First-principles data

Crystal & Space group & Method & Calculated band gap [eV] \\
\hline
Rb5Cd2Tl11 & Amm2 & r2SCAN & 0.00 \\
Na2USe4 & Cmmm & HSE06 & 1.20 \\
orthorhombic Ag7 In1 Zn5 & Imm2, #44 & r2SCAN & 0.00 \\
orthorhombic I2 O4 Sr3 Te1 & Amm2, #38 & HSE06 & 4.25 \\
monoclinic Na3 Pu2 Te6 Y1 & C2/m, #12 & HSE06 & 1.74 \\
monoclinic Cs1 La1 O3 Pd1 & C2/m, #12 & HSE06 & 2.11 \\
monoclinic Mn5 O12 V1 & C2/m, #12 & HSE06 & 2.45 \\
orthorhombic Co1 In1 Ni14 & Amm2, #38 & HSE06 & 0.00 \\